Computed values

MoCrO3 (No. 147); r2SCAN linear response; magnon bandwidth from linear-response theory: 469 meV; linear-response Curie–Weiss temperature ΘCW: -846 K; spin-wave speed c from linear-response exchange parameters: 33.2 km/s; T_N^MFA (linear response): 1903 K
Mn5TeCl9 (No. 18), transition: Néel; r2SCAN linear response (remark: probably too high); magnon bandwidth from linear-response theory: 25 meV
Bi3WO7 (C2); r2SCAN linear response; magnon bandwidth from linear-response theory: 230 meV; linear-response Curie–Weiss temperature ΘCW: 160 K; spin-wave speed c from linear-response exchange parameters: 20.7 km/s; T_N^MFA (linear response): 227 K
CoO (P42/mnm); r2SCAN linear response; magnon bandwidth from linear-response theory: 42 meV; T_N^MFA (linear response): 147 K
CuY2O4 (No. 139); r2SCAN linear response (remark: above the gap, and may be far too high); magnon bandwidth from linear-response theory: 553 meV
lanthanum nickel manganese oxide (No. 14), transition: Curie; r2SCAN+U linear response; magnon bandwidth from linear-response theory: 197 meV
barium cuprate (No. 141); r2SCAN linear response; magnon bandwidth from linear-response theory: 462 meV; linear-response Curie–Weiss temperature ΘCW: -358 K; spin-wave speed c from linear-response exchange parameters: 184.8 km/s; T_N^MFA (linear response): 453 K